Calculated properties

[HSE06 hybrid DFT] CaZnGa2Al (I-4m2, tetragonal): atomic volume = 19.6 Å^3/atom
[vdW-DF3-opt1] Zr2PbGeS6Se2 (Cm, monoclinic): atomic volume = 23.1 Å^3/atom